First-principles data

With r2SCAN meta-GGA, we obtain for TaTi (space group P2_1/m, no. 11) a log moment slope with log volume of 20.9 and a hydrostatic bulk modulus of 145 GPa.

Calculations on Ag4OF2 (space group C2/m, no. 12) with r2SCAN meta-GGA yield a log moment slope with log volume of -0.47 and a hydrostatic bulk modulus of 79.4 GPa.

Calculations on PtTm3 (space group Pnma, no. 62) with r2SCAN meta-GGA (remark: 4f moments left out) yield a log moment slope with log volume of 1.61 and a hydrostatic bulk modulus of 62.4 GPa.

With r2SCAN meta-GGA, we obtain for MnTiB3 (space group Cmcm, no. 63) a log moment slope with log volume of 1.57 and a hydrostatic bulk modulus of 238 GPa.

Calculations on FeMnLaP2 (space group I-4m2, no. 119) with r2SCAN meta-GGA yield a log moment slope with log volume of 1.18 and a hydrostatic bulk modulus of 78.0 GPa.

Calculations on Ag4TeF10 (space group I4/m, no. 87) with r2SCAN meta-GGA yield a log moment slope with log volume of 0.11 and a hydrostatic bulk modulus of 82.8 GPa.

With r2SCAN meta-GGA, we obtain for V3CaSb4 (space group Fmmm, no. 69) a log moment slope with log volume of 2.15 and a hydrostatic bulk modulus of 55.2 GPa.

With r2SCAN meta-GGA, we obtain for SnGa2Sc8 (space group C2/m, no. 12) a log moment slope with log volume of 1.68 and a hydrostatic bulk modulus of 68.6 GPa.